DFT results

With DFT (r2SCAN), we obtain for Ag4Al [Immm] a V/N of 16.8 Å³/atom.

With rMS-RPBEl, we obtain for In$_2$AlGaSSe$_3$ [Cm] a hole conductivity effective mass (directional harmonic mean) of 0.434 m_e.

With PBEsol+D3, we obtain for Mg$_2$Cd$_2$SSe$_2$Te [Amm2] a calculated direct band gap of 1.109 eV.

With vdW-DF-cx, we obtain for Pt2AgCu5 [I4/mmm] (remark: doubtful: it includes the strain energy of another functional's geometry) a heat of formation of -0.07 eV/atom.

Calculations on Hg$_2$Zn$_3$Se$_4$Te [R3m] with BEEF-vdW yield a heat of formation of -0.39 eV/atom.

With AM05, we obtain for CsRbK$_2$Au$_2$Sb$_2$ [Pm] (-1.5% biaxial strain in the (001) plane) a calculated band gap of 1.01 eV.

With DFT (r2SCAN), we obtain for HfZrSn2Se8 [I-4m2] (on the lattice of HfZrSn2S8) an avg. NN distance r$_{NN}$ of 2.438 Å and a mean distance between the selenium site and the 4 closest atoms of 2.608 Å.

Calculations on Ba$_3$SiS$_5$ [I4/mcm] with DFT-PBEsol yield a heat of formation of -1.80 eV/atom.

With N12, we obtain for AgCd2AlSe4 [I-42m] (remark: doubtful) an ε$_∞$ (isotropic average) of 7.193 and a long-wavelength index of refraction (isotropic average) of 2.682.

Calculations on Sc$_3$Tl$_2$InSe$_6$ [C2/m] with DFT (r2SCAN) yield a density of 6.038 g/cm3, an avg. NN distance r$_{NN}$ of 2.861 Å, an a-axis length of 6.838 Å, a unit-cell parameter b of 11.84 Å, a c of 8.021 Å and a β angle of the conventional unit cell of 106.5 deg.

Calculations on Li$_2$InGaSe$_4$ [I-4] with DFT-PBEsol yield a calculated direct band gap of 1.845 eV.

Calculations on Ge3TiO8 [Pmmm] with DFT (r2SCAN) yield a V/N of 9.6 Å³/atom.

Calculations on La$_3$SnO [Imm2] with MACE-MPA-0 (machine-learned potential) yield a V/N of 28.3 Å³/atom.

Calculations on HfZr2S2Se4 [P3m1] with rVV10 yield a hole conductivity effective mass (directional harmonic mean) of 0.268 m_e, a Hill shear modulus of 23.23 GPa, a Young's modulus E in the Hill approximation of 57.62 GPa, an elastic stiffness constant C$_{11}$ of 116.8 GPa and an elastic stiffness constant C$_{12}$ of 25.37 GPa.

With hybrid DFT (HSE06), we obtain for PbCd$_5$Se$_6$ [C2/m] (on the lattice of PbSn5Se6) (remark: doubtful: a control may not isolate what it is meant to, or may not be quite as described) a calculated direct band gap of 1.819 eV.

Calculations on YTi$_2$TaO$_8$ [I-4m2] with DFT (r2SCAN) yield a V/N of 12.4 Å³/atom.